| compound | functional | electron barrier [eV] |
|---|---|---|
| CaF2(111) covered by Cr(110) | r2SCAN+rVV10 with HSE06 band edges | 2.83 |
| Sc2O3(110) covered by RuAl(110) | r2SCAN+rVV10 with HSE06 band edges | 2.30 |